Simulation summary

Crystal	Symmetry	Theory	Mean atomic volume [Å3/atom]
Ge4 S1 Se3	P1̄	rev-vdW-DF2	22.8